First-principles data

With DFT-r2SCAN, we obtain for SrCa2Ga6 in P6/mmm, No. 191 a crystal density of 4.55 g/cc, an energy relative to competing phases of 17 meV/atom, a cohesive energy of 3.14 eV atom⁻¹ and a DOS(EF) of 0.43 per eV per atom.
Calculations on KCu3Co4O12 in Im-3, No. 204 with DFT-r2SCAN yield a crystal density of 6.15 g/cc, an energy relative to competing phases of 112 meV/atom, a cohesive energy of 4.28 eV atom⁻¹ and a DOS(EF) of 0.48 per eV per atom.
Calculations on Ti3Ta3P2 in Fmm2, No. 42 with DFT-PBE yield a crystal density of 9.74 g/cc, an energy relative to competing phases of 9 meV/atom, a cohesive energy of 6.66 eV atom⁻¹ and a DOS(EF) of 0.92 per eV per atom.
Calculations on Mg2Zr7Pt in P4/mmm with DFT-r2SCAN yield a crystal density of 6.55 g/cc, an energy relative to competing phases of 56 meV/atom, a cohesive energy of 5.10 eV atom⁻¹ and a DOS(EF) of 0.69 per eV per atom.
With DFT-r2SCAN, we obtain for Zr13Co14Sn7Te6 in R3 a crystal density of 8.16 g/cc, an energy relative to competing phases of -13 meV/atom and a cohesive energy of 5.02 eV atom⁻¹.
With r2SCAN+rVV10, we obtain for CrVF6 in R-3, No. 148 a crystal density of 3.91 g/cc, an energy relative to competing phases of -1 meV/atom and a cohesive energy of 4.97 eV atom⁻¹.
Calculations on VSiP in P4/nmm, No. 129 with DFT-r2SCAN yield a crystal density of 4.61 g/cc, a cohesive energy of 4.78 eV atom⁻¹ and a DOS(EF) of 0.164 per eV per atom.
With DFT-r2SCAN, we obtain for half-Heusler LiInSn a crystal density of 5.26 g/cc, an energy relative to competing phases of -43 meV/atom and a cohesive energy of 2.71 eV atom⁻¹.
With DFT-r2SCAN, we obtain for Lu4W3Mo3O24 in P2_12_12, No. 18 a crystal density of 4.68 g/cc, an energy relative to competing phases of 0 meV/atom and a cohesive energy of 6.48 eV atom⁻¹.
With r2SCAN+rVV10, we obtain for CsNaHfTe3 in C2/c, No. 15 a crystal density of 5.19 g/cc, an energy relative to competing phases of 33 meV/atom and a cohesive energy of 3.81 eV atom⁻¹.
With r2SCAN+U, we obtain for Cr2Nb4O13 in Cm, No. 8 a crystal density of 4.56 g/cc and an energy relative to competing phases of 90 meV/atom.
Calculations on VSiF6 in Fm-3m with DFT-r2SCAN yield a crystal density of 3.02 g/cc, an energy relative to competing phases of 25 meV/atom and a cohesive energy of 5.10 eV atom⁻¹.
With r2SCAN+U, we obtain for Ag2FeF6 in P21 a crystal density of 4.80 g/cc, an energy relative to competing phases of 37 meV/atom and a DOS(EF) of 0.31 per eV per atom.
With DFT-r2SCAN, we obtain for CuHS in P213 a crystal density of 3.40 g/cc, an energy relative to competing phases of 3 meV/atom and a cohesive energy of 3.26 eV atom⁻¹.
Calculations on manganese tetrafluoride (MnF4) in I4_1md, No. 109 with DFT-PBE yield a crystal density of 3.55 g/cc, an energy relative to competing phases of 8 meV/atom and a cohesive energy of 3.96 eV atom⁻¹.
Calculations on Ti3Fe2CoAs3 in Amm2, No. 38 with DFT-r2SCAN yield a crystal density of 7.24 g/cc, an energy relative to competing phases of 67 meV/atom, a cohesive energy of 4.78 eV atom⁻¹ and a DOS(EF) of 0.41 per eV per atom.